Simulation summary

a-HfO2 with an OH site density of 6.7 sites/nm², (cyclopentadienyl)trimethoxohafnium adsorbed on a full inhibitor layer of butanethiol (bound by BuSH + OH* → C4H9S* + H2O; 3.3 per nm²), supercell area of 1.19 nm²
functional: HSE06-D3(BJ)//r2SCAN+rVV10
remark: not checked against measurements; one patch of a glass that a learned potential made
energy change on adsorption of the intact molecule (negative if bound): -0.77 eV

W(110) (clean surface), tris(methylcyclopentadienyl)yttrium adsorbed, supercell area of 1.13 nm²
functional: RPBE//r2SCAN+rVV10
remark: not checked against measurements; crowded by its periodic images; the adsorbed molecule has a nearly broken bond
energy change on adsorption of the intact molecule (negative if bound): -0.39 eV

amorphous Ta2O5 at 4.7 OH per nm² with surface O-MoOF3* formed via O-H* + MoOF4 → O-MoOF3* + HF, H2 adsorbed, supercell area of 1.27 nm²
functional: ωB97M-V//r2SCAN+rVV10
remark: not checked against measurements; one patch of a glass that a learned potential made; the precursor's own reaction is doubtful; the slab has a lower form
energy change on adsorption of the intact molecule (negative if bound): -0.08 eV

surface-methylated a-SiO2 mimicking SiOCH (per nm²: 2.8 Si-CH3, 1.4 OH) with O-WCl4* grafted by reaction of WCl5 at O-H* (byproduct HCl), H2 adsorbed, supercell area of 1.45 nm²
functional: r2SCAN+rVV10
remark: not checked against measurements; one patch of a glass that a learned potential made; the reference surface relaxed to a lower form; the slab may have a lower form
energy change on adsorption of the intact molecule (negative if bound): -0.03 eV

distorted cubic TaN(100), bare, bis(acetylacetonato)dioxomolybdenum adsorbed, supercell area of 1.54 nm²
functional: optB88-vdW//r2SCAN+rVV10
remark: not checked against measurements; a structure isn't fully relaxed; crowded by its periodic images; its electronic state is in doubt; the adsorbed molecule has a nearly broken bond; the ideal slab's distortion is peculiar to this cell
energy change on adsorption of the intact molecule (negative if bound): -7.49 eV

Ir(111) (clean surface), MoCl5 adsorbed on a full inhibitor layer of aniline (bound by aniline → aniline*; 1.3 per nm²), supercell area of 1.59 nm²
functional: rev-vdW-DF2//r2SCAN+rVV10
remark: not checked against measurements
energy change on adsorption of the intact molecule (negative if bound): -3.72 eV

Ru(0001) (clean surface), bis(ethylcyclopentadienyl)ruthenium adsorbed on a full inhibitor layer of acetone (bound by acetone → C3H5O* + ½ H2; 4.4 per nm²), supercell area of 1.57 nm²
functional: r2SCAN+rVV10
remark: not checked against measurements
energy change on adsorption of the intact molecule (negative if bound): -0.81 eV

amorphous WO3 with an OH density of 4.1 nm⁻², as a model of native W oxide, H2O adsorbed on a full inhibitor layer of ethanol (bound by EtOH + OH* → C2H5O* + H2O; 3.4 per nm²), supercell area of 1.46 nm²
functional: optB88-vdW//r2SCAN+rVV10
remark: r2SCAN+rVV10 missed its lab check on layers' densities and losses; one patch of a glass that a learned potential made
energy change on adsorption of the intact molecule (negative if bound): -0.57 eV

hydrogen-passivated Si0.5Ge0.5(100)-(2×1) surface with a single H on every dimer atom, (cyclopentadienyl)tris(dimethylamido)hafnium adsorbed, supercell area of 1.22 nm²
functional: ωB97M-V//r2SCAN+rVV10
remark: not checked against measurements; one random arrangement of the alloy
energy change on adsorption of the intact molecule (negative if bound): -0.81 eV

Mo(110) (clean surface), H2O adsorbed on a full inhibitor layer of pyridine (bound by pyridine → C5H4N* + ½ H2; 4.6 per nm²), supercell area of 1.54 nm²
functional: RPBE//r2SCAN+rVV10
remark: r2SCAN+rVV10 missed its lab check on layers' densities and losses
energy change on adsorption of the intact molecule (negative if bound): 0.11 eV

a-Si3N4 with an areal density of 4.3 per nm² for NH2 and 4.3 per nm² for NH, H2O adsorbed on a full inhibitor layer of 1,2,4-triazole (bound by triazole + NH2* → C2H2N3* + NH3; 3.4 per nm²), supercell area of 1.16 nm²
functional: HSE06-D3(BJ)//r2SCAN+rVV10
remark: r2SCAN+rVV10 missed its lab check on layers' densities and losses; one patch of a glass that a learned potential made; the slab has a lower form
energy change on adsorption of the intact molecule (negative if bound): -0.68 eV

bare TiN(100), tricarbonyl(1,3-cyclohexadiene)ruthenium adsorbed on a full inhibitor layer of trimethoxy(propyl)silane (bound by Si(nPr)(OMe)3 → SiC5H13O2* + CH3O*; 1.7 per nm²), 1.78 nm² cell
functional: optB88-vdW//r2SCAN+rVV10
remark: not checked against measurements
energy change on adsorption of the intact molecule (negative if bound): -0.72 eV

(0001) surface of wurtzite CoO bearing 5.7 bridging OH groups per square nanometre, representing cobalt native oxide, HfCl4 adsorbed on a full inhibitor layer of acetylacetone (enol) (bound by Hacac + OH* → C5H7O2* + H2O; 2.8 per nm²), less one molecule per cell,, supercell area of 1.40 nm²
functional: optB88-vdW//r2SCAN+rVV10
remark: not checked against measurements; includes a rearrangement of the surface; this method nearly closes the oxide's gap
energy change on adsorption of the intact molecule (negative if bound): -3.27 eV

Pt(111) (clean surface), tricarbonyl(trimethylenemethane)ruthenium adsorbed on a full inhibitor layer of 3-hexyne (bound by hexyne → C6H9* + ½ H2; 3.0 per nm²), supercell area of 1.67 nm²
functional: rev-vdW-DF2//r2SCAN+rVV10
remark: not checked against measurements
energy change on adsorption of the intact molecule (negative if bound): -0.54 eV

bare β-Mo2N(001), tetrakis(dimethylamido)hafnium adsorbed, supercell area of 1.44 nm²
functional: r2SCAN+rVV10
remark: not checked against measurements; r2SCAN+rVV10's magnetism here may be an artefact; the slab has a lower form
energy change on adsorption of the intact molecule (negative if bound): -4.12 eV

native oxide of molybdenum, modeled as amorphous MoO3 with 4.1 OH per nm², H2O adsorbed on a full inhibitor layer of butylphosphonic acid (bound by BuPO3H2 + OH* → PC4H10O3* + H2O; 3.4 per nm²), supercell area of 1.46 nm²
functional: rev-vdW-DF2//r2SCAN+rVV10
remark: r2SCAN+rVV10 missed its lab check on layers' densities and losses; one patch of a glass that a learned potential made
energy change on adsorption of the intact molecule (negative if bound): -0.42 eV

amorphous Al2O3 with 7.2 OH per nm², diethylzinc adsorbed on a full inhibitor layer of aniline (bound by aniline + OH* → C6H6N* + H2O; 4.5 per nm²), less one molecule per cell,, 1.11 nm² cell
functional: optB88-vdW//r2SCAN+rVV10
remark: not checked against measurements; crowded by its periodic images; one patch of a glass that a learned potential made; the slab has a lower form
energy change on adsorption of the intact molecule (negative if bound): -0.70 eV

hydroxylated wurtzite ZnO(0001), with 5.6 bridging OH per nm², MoCl5 adsorbed on a full inhibitor layer of aniline (bound by aniline + OH* → C6H6N* + H2O; 4.9 per nm²), 1.44 nm² cell
functional: rev-vdW-DF2//r2SCAN+rVV10
remark: not checked against measurements; the adsorbed precursor is ionized, so this holds only at about one per cell; the polar slab has an unscreened field
energy change on adsorption of the intact molecule (negative if bound): -0.79 eV

Cu2O(100) with 5.6 bridging OH per nm² (a model of copper's native oxide), tetrakis(dimethylamido)hafnium adsorbed on a full inhibitor layer of acetylacetone (enol) (bound by Hacac + OH* → C5H7O2* + H2O; 2.8 per nm²), less one molecule per cell,, 1.43 nm² cell
functional: optB88-vdW//r2SCAN+rVV10
remark: not checked against measurements
energy change on adsorption of the intact molecule (negative if bound): -1.27 eV

non-crystalline RuO2 skin on Ru(0001) carrying 3.8 OH groups per nm² (native oxide of ruthenium, modelled), bis(ethylcyclopentadienyl)ruthenium adsorbed on a full inhibitor layer of butylphosphonic acid (bound by BuPO3H2 + OH* → PC4H10O3* + H2O; 3.8 per nm²), supercell area of 1.57 nm²
functional: r2SCAN+rVV10
remark: not checked against measurements; one patch of a glass that a learned potential made
energy change on adsorption of the intact molecule (negative if bound): -0.92 eV

bare Cu(111), tricarbonyl(trimethylenemethane)ruthenium adsorbed on a full inhibitor layer of thiophene (bound by thiophene → C4H3S* + ½ H2; 4.7 per nm²), 1.48 nm² cell
functional: r2SCAN+rVV10
remark: not checked against measurements
energy change on adsorption of the intact molecule (negative if bound): -0.60 eV

Co(0001)-(1×1)-H with H in fcc sites, bis(ethylcyclopentadienyl)ruthenium adsorbed, supercell area of 0.84 nm²
functional: rev-vdW-DF2//r2SCAN+rVV10
remark: not checked against measurements; crowded by its periodic images
energy change on adsorption of the intact molecule (negative if bound): -0.90 eV

Si(100)-(2×1), with one NH2 and one H on each dimer, and every NH2 on the same side of the row, MoCl5 adsorbed on a full inhibitor layer of butanethiol (bound by BuSH + NH2* → C4H9S* + NH3; 3.4 per nm²), less one molecule per cell,, 1.18 nm² cell
functional: HSE06-D3(BJ)//r2SCAN+rVV10
remark: not checked against measurements
energy change on adsorption of the intact molecule (negative if bound): -1.26 eV

amorphous TiO2 with 4.1 OH per nm², carrying the product of O-H* + Ru(chd)(CO)3 → O-Ru(CO)3(chd·H)*, H2 adsorbed, supercell area of 1.46 nm²
functional: ωB97M-V//r2SCAN+rVV10
remark: not checked against measurements; one patch of a glass that a learned potential made
energy change on adsorption of the intact molecule (negative if bound): -0.15 eV

bare TiC(100), Mo(CO)6 adsorbed, 1.21 nm² cell
functional: RPBE//r2SCAN+rVV10
remark: not checked against measurements
energy change on adsorption of the intact molecule (negative if bound): 0.90 eV

Ta(110) (clean surface), bis(ethylcyclopentadienyl)ruthenium adsorbed on a full inhibitor layer of aniline (bound by aniline → C6H6N* + ½ H2; 2.4 per nm²), less one molecule per cell,, supercell area of 1.23 nm²
functional: rev-vdW-DF2//r2SCAN+rVV10
remark: not checked against measurements
energy change on adsorption of the intact molecule (negative if bound): -2.04 eV